DFT results

compound & symmetry & case & theory & remark & result \\
\hline
β-Ga$_2$O$_3$ & C2/m & vacancy–C defect pair (V$_{\mathrm{O}}$–C$_{\mathrm{O}}$), charge -1, spin 1/2, on the O site with 3 Ga at a mean 1.91 Å and the O site with 4 Ga at a mean 2.01 Å, about Cs symmetry, nucleus: Ga with 3 O at 1.86 to 1.89 Å, with the most spin & r2SCAN on HSE06 geometries & this charge is never the stable one & ⁶⁹Ga quadrupolar coupling constant C$_Q$ -7.28 MHz; spin density integrated over the atom's Voronoi cell 0.518 electrons \\
an N vacancy near the interface of SiO2 on the polar faces of Al0.25Ga0.75N & - & 0.7 Å into the Al0.25Ga0.75N from interface 2, the N face, (000-1), of Al0.25Ga0.75N against SiO2, total charge +2, reaction: H in the N vacancy → the vacancy + H on a nearby anion & r2SCAN + transition-state theory with a kT/h prefactor & one path at one site in one model; may include a change elsewhere in the stack; not checked against measurements & decadic logarithm of the forward rate constant in 1/s, corrected for zero-point energy, at 125 °C -6.9; decadic logarithm of the forward rate constant in 1/s, corrected for zero-point energy, at 400 °C 1.4 \\
polar orthorhombic HfO$_2$ & Pca2$_1$ & H–Ti defect pair (H$_{\mathrm{i}}$–Ti$_{\mathrm{Hf}}$), lowest-energy structure taken separately for each charge & HSE06 & the supercell may bias an open shell's anisotropy; not checked against measurements & thermodynamic transition level ε(0/-2) relative to the valence band maximum at a hydrostatic volumetric strain of -1.5% 4.363 eV; thermodynamic transition level ε(0/-2) relative to the valence band maximum at a hydrostatic volumetric strain of +1.5% 4.295 eV; CTL (0/-2) referenced to the valence band edge, -2% in-plane biaxial strain on (001) 4.329 eV; CTL (0/-2) referenced to the valence band edge, +2% in-plane biaxial strain on (001) 4.291 eV; defect level E(0/-2) − E$_v$, uniaxially stressed along [100] to -1% strain 4.301 eV; defect level E(0/-2) − E$_v$, uniaxially stressed along [100] to +1% strain 4.347 eV \\
surface step H$_2$* + O* → OH* + H* over Al/Ru-terminated RuAl(110) & - & - & optB88-vdW//rev-vdW-DF2 & not checked against measurements & reaction energy at infinite separation of the adsorbed species 0.09 eV \\
TiAl3 & I4/mmm & Re migration by the vacancy mechanism, starting from Re on Al's site and a vacancy of Al, whose lowest pair has Re moved to Ti's site & RPBE on r2SCAN geometries & not checked against measurements; activation energies built on it missed their lab check & migration barrier within the (001) plane 1.55 eV; upper bound on the barrier to 3D long-range migration, E$_m$ 2.00 eV; energy of the highest solute–vacancy exchange transition state above the lowest-energy solute–vacancy pair 1.55 eV \\
rutile GeO2 & P42/mnm & Pt on Ge's site & HSE06 & - & PL band width W(300 K) for electron capture by the +1 state 0.62 eV \\
rutile (TiO$_2$) & - & Ga–Al defect pair (Ga$_{\mathrm{Ti}}$–Al$_{\mathrm{Ti}}$), charge -1, spin 1/2, about C1 symmetry, nucleus: O with 3 Ti at 1.94 to 1.98 Å, 2.73 Å from the atom with the most spin, mean of 2 alike & DD-PBE0 on HSE06 geometries & this charge is never the stable one & isotropic ¹⁷O HFCC -2.77 MHz; ¹⁷O dipolar hyperfine coupling T (A∥ = a$_{iso}$ + 2T) -4.36 MHz; C$_Q$(¹⁷O) 1.63 MHz; spin density integrated over the atom's Voronoi cell 0.024 electrons \\
m-ZrO$_2$(001) with 7.5 bridging OH nm⁻², after Br substitution of 1.9 OH nm⁻² & - & reaction OH(surface) + HBr(g) → Br(surface) + H2O(g), surface area of 1.07 nm² per cell & (RPA+rSE)@PBEsol//r2SCAN+rVV10 & not checked against measurements; rSE may overbind here & ΔE$_r$ averaged over coverage from 0 to this value 0.06 eV \\
2H-MoS$_2$ & P6$_3$/mmc & F–C defect pair (F$_{\mathrm{S}}$–C$_{\mathrm{S}}$), 2H structure, cell fixed at measured values, net charge 0, local symmetry C_3v & HSE06 & - & average C–Mo bond length over 3 bonds to the defect C 1.993 angstrom; average F–Mo bond length over 3 bonds to the defect F 2.279 angstrom \\
OH-terminated α-cristobalite SiO$_2$(101) with 4.9 single Si-OH groups per nm² & - & band of the symmetric Si-C stretch of CH3 bonded to Si (mixed with the symmetric Si-O stretch of O bonded to two Si; one mode per cell) at the reacting site before the step O-SiMe3* + GaMe3 → O-GaMe2* + SiMe4 (earlier: SiMe3(NMe2) binds at O-H and loses NMe2 as HNMe2), in-plane cell area of 1.6 nm² & rev-vdW-DF2 & such values missed their lab check in r2SCAN+rVV10; less sure, as it couples to atoms that were held & harmonic vibrational frequency 579 cm⁻¹ \\
amorphous mixed oxide of indium, gallium and zinc in the atomic proportions 1:1:2 & - & 90 O atoms, melt-quench model no. 7, without defects & r²SCAN & such values missed their lab check; a learned potential made the glass & absolute oxygen-17 quadrupolar coupling C_Q averaged over all oxygen atoms 3.54 MHz; ⟨abs(C_Q)⟩ of ¹⁷O over the 40 sites with 3 metal–O bonds each 4.83 MHz; ⟨abs(C_Q)⟩ of ¹⁷O over the 49 sites with 4 metal–O bonds each 2.48 MHz \\
cubic In$_2$O$_3$ & - & Mg–Ga defect pair (Mg$_{\mathrm{In}}$–Ga$_{\mathrm{In}}$), q = 0, S = 1/2, 6-fold and 6-fold coordinated In sites with mean O–In distances of 2.18 and 2.19 Å, approximate C1 symmetry & r2SCAN on HSE06 geometries & a lower, rearranged state exists & N↑ − N↓ summed over all Ga atoms -0.01 electrons; N↑ − N↓ summed over all In atoms -0.01 electrons; N↑ − N↓ summed over all Mg atoms -0.01 electrons; N↑ − N↓ summed over all O atoms 1.03 electrons \\
InAlP2 & P-4m2 & Ag on Al's site & HSE06 & less sure for a partly filled d or f shell & trap level E$_t$ − E$_v$ (0/-) 0.49 eV; trap depth E$_c$ − E$_t$ (0/-) 1.78 eV; trap level E$_t$ − E$_v$ (-/2-) 0.98 eV; trap depth E$_c$ − E$_t$ (-/2-) 1.28 eV \\
Rh & Fm$\bar{3}$m & Cu-O pair (Cu on Rh's site and interstitial O), 108-atom host supercell, defects separated by 1.84 Å, no host atom adjacent to both, 3 rhodium atoms next to the oxygen & RPBE on rescaled r2SCAN geometries & not checked against measurements & binding energy (positive for attraction) 0.294 eV \\
H$_2$O$_2$-induced oxidation in water of the Ge–Si linkage in a GeH$_2$(SiH$_3$)–SiH$_3$ cluster representing SiGe & - & 2 additional explicit water molecules, 1 M etchant, stepwise oxidation & PBE0-D3(BJ)/SMD//B3LYP-D4 & this method missed its lab check; in ωB97M-V/SMD it lies below a neighboring minimum, so is no barrier from that side & ΔG‡(TS1) relative to separated reactants (Si–O formation + 2 H transfers, 25 °C) 115.2 kJ/mol \\
VSi$_2$ & P6$_2$22 & free-standing 0.97 nm diameter [2-1-10] nanowire, modeled as a periodic V$_9$Si$_{18}$ cell of 27 atoms & RPBE on rescaled r2SCAN geometries & this method missed its lab check on elements' work functions; partly reconstructed from the ideal cut & WF 4.36 eV \\
reaction Ni(CH2CHCH2)(Cp)* → Ni(CH2CHCH2)* + (Cp)* on Ni-terminated δ-Ni2Si(100) (axes b < a < c) precovered with 7.6 H per nm² & - & in-plane cell area 1.05 nm² & harmonic transition-state theory on RPBE//rev-vdW-DF2 & the layer rearranges into a higher form than its reference, and a lower one may exist; may be too fast, as any rise to the separated fragments isn't counted & log10 of the reactive uptake coefficient at 300 °C, excluding site blocking by the layer -9.0 \\
amorphous indium zinc oxide with an atomic In:Zn ratio of 1:1 & - & Zn atom (bonded to 4 O; 3.62 Å from the defect) at interstitial H (charge -1; as H on metal; nearest metals In at 1.8 Å, In at 1.9 Å, Zn at 2.9 Å, Zn at 3.0 Å and Zn at 3.2 Å) & HSE06 on r2SCAN geometries & such values missed their lab check; a learned potential made the glass; usually not the lowest form at this charge & C_Q(⁶⁷Zn) 19.6 MHz \\
(3NH$_2$ + NH$_3$)/AlN(0001) with one adsorbate on each top-layer Al & - & reacted CO2 (turned into CH2NO2 (with NH2 from the slab, on Al)), surface concentration Γ = 1.00 nm⁻² & r2SCAN on r2SCAN+rVV10 geometries & the slab has an unscreened polarization field; other products may be lower & ΔE$_{vac}$ (adsorbate-covered minus adsorbate-free surface) 0.37 eV \\
cubic Y$_2$O$_3$ & - & Zr–Ge defect pair (Zr$_{\mathrm{Y}}$–Ge$_{\mathrm{Y}}$), lowest-energy structure taken separately for each charge & r²SCAN & not checked against measurements & V$_{rel}$ (q = 0) -3.2 Å³; minimum dE_f/dε over defect orientations for biaxial tensile strain in the (001) plane, charge state 0 -28 meV/%; max. slope of formation energy vs. (001) biaxial tensile strain across orientational variants of the defect, charge 0 72 meV/%; lowest slope of formation energy vs. tensile strain among defect orientations, uniaxial stress along [110], charge 0 -20 meV/%; maximum ∂E$_{form}$/∂ε over orientations, uniaxial tension along [110] with lateral relaxation, charge state 0 62 meV/% \\
near-interfacial H_i defect in an a-HfO$_2$/a-Al$_2$O$_3$ stack & - & d = 1.9 Å from interface 1 into a-Al$_2$O$_3$, bonding: 1 O (q = +1), 2 Al (q = -1), E$_F$ = VBM of a-HfO$_2$, reference: molecular H$_2$ & r²SCAN & one site in one model; not checked against measurements & formation energy (q = +1) -2.72 eV \\
Ir(111) (clean) & - & band of the skeletal bend at C bonded to three C and Pt (mixed with the skeletal bend at Ir bonded to C and 9 Ir; skeletal bend at CH bonded to two C, Ir and Pt; the highest in wavenumber of 3 such; one mode per cell) at the reacting site after the step Pt(MeCp)Me3 → C9H15Pt* + H* (Pt(MeCp)Me3 dissociates at a C-H bond of the ring's methyl), in-plane cell area of 1.0 nm² & r2SCAN+rVV10 & the product may have lower forms & weight of the assigned motion in the band 21 % \\
rutile SnO$_2$ & P4$_2$/mnm & Nb–Ga defect pair (Nb$_{\mathrm{Sn}}$–Ga$_{\mathrm{Sn}}$), charge +1, spin 1/2, about Cs symmetry, nucleus: Sn with 6 O at 2.02 to 2.21 Å, 2.21 Å from the atom with the most spin, mean of 2 alike & PBEsol on HSE06 geometries & the isotropic part lacks core polarization & isotropic ¹¹⁹Sn hyperfine coupling constant A$_{iso}$ 132 MHz; ¹¹⁹Sn dipolar hyperfine coupling T (A∥ = a$_{iso}$ + 2T) 3.52 MHz \\
Ni$_2$Al$_3$ & P$\bar{3}$m1 & free-standing 1.08 nm diameter [2-1-10] nanowire, modeled as a periodic Al$_{16}$Ni$_{11}$ cell of 27 atoms & RPBE on rescaled r2SCAN geometries & not checked against measurements & formation energy per atom relative to the bulk compound at 0 K (chemical potential of excess atoms taken from nickel metal) 0.568 eV per atom; surface energy per nominal area at 0 K (excess atoms referenced to Ni metal) 1.75 J m-2 \\
the gas-phase dissociative electron attachment e⁻ + Hf(OMe)4(SMe2) → Hf(OMe)3(SMe2) + OCH3⁻ & - & - & B2GP-PLYP-D3(BJ)//ωB97X-D3(BJ) & not checked against measurements & thermochemical onset at 0 K 3.69 eV \\
Ti substituting for Al at the coincidence interface of NiAl(110) with N-terminated wurtzite AlN(000-1) & - & one solute atom per 0.93 nm², matched at 8:11 surface cells, rotated by 12.4°, AlN strained by 3.7% and -2.7% & GGA-PBEsol & the same calculation in r2SCAN missed its lab check; an idealized interface, with no sites tried inside the AlN; the conductor would break within itself first & change in ideal work of separation per segregant atom, Rice-Wang thermodynamic model, segregant on the NiAl fracture surface (negative if embrittling) 0.45 eV \\
amorphous mixed oxide of indium, gallium and zinc in the atomic proportions 3:1:1 & - & Zn atom (bonded to 4 O; 2.23 Å from the defect) at an O vacancy holding one H (charge +1; as H on metal; the missing O was bonded to 3 In and 1 Zn; nearest metals In at 2.1 Å, In at 2.2 Å, Zn at 2.2 Å, In at 2.4 Å and Ga at 2.9 Å) & HSE06 on r2SCAN geometries & such values missed their lab check; a learned potential made the glass & C_Q(⁶⁷Zn) -26.5 MHz \\
slab of Ge(110) whose top-layer atoms are each capped with one F & - & etch step (*Ge)(*GeF)GeF2 + HF(g) → (*GeF)GeF3 + *GeH (HF breaking the Ge-Ge back bond; once the site has reacted with 1 F2), simulation cell of 1.36 nm² & HSE06-D3(BJ)//r2SCAN+rVV10 with a ωB97M-V cluster correction & r2SCAN+rVV10 missed its lab check on barriers & E(TS) − E(adsorbed reactants) 1.35 eV; saddle-point energy relative to the separated-reactant asymptote 0.97 eV; ΔE‡_rev 1.35 eV \\
Mn_3/RuO$_2$(110) (clean surface) & - & minimum-energy piled-up or vertical arrangement & GGA-PBEsol & the slab's magnetism may be an artefact; its magnetic state differs between methods & shortest Mn-Mn internuclear distance in the cluster 2.21 angstrom; shortest adsorbate–O(surface) distance 1.80 angstrom; cluster net charge from Bader analysis 1.60 e; Σm_Hirshfeld over the cluster atoms (spin only) 1.2 Bohr magnetons; adhesion energy from a single-point free-cluster reference at the supported geometry (positive if bound) 6.82 eV \\
amorphous mixed oxide of indium, gallium and zinc in the atomic proportions 2:1:2 & - & In atom (bonded to 6 O at 2.07 to 2.63 Å), melt-quench model no. 6, without defects & r²SCAN & such values missed their lab check, which had only other elements; a learned potential made the glass & C_Q(¹¹⁵In) -106 MHz; asymmetry η$_Q$ of the quadrupole coupling tensor 0.66 \\
Sn_4/GaAs(110) (clean surface) & - & lowest total energy among the structures sampled, no cluster-surface reaction & GGA-PBEsol & the same calculation in r2SCAN+rVV10 missed its lab check; the program warned about an electronic state; the flat form isn't level & cohesive energy per atom of the adsorbed cluster, including its bonding to the surface, vs. free atoms (positive = bound) 3.22 eV \\
beta-Si$_3$N$_4$ & - & Ti–C defect pair (Ti$_{\mathrm{Si}}$–C$_{\mathrm{Si}}$), charge 0, atom: C with 4 N at 1.47 to 1.55 Å, part of the defect & r²SCAN & - & QTAIM atomic charge of C in the ground state 1.25 e \\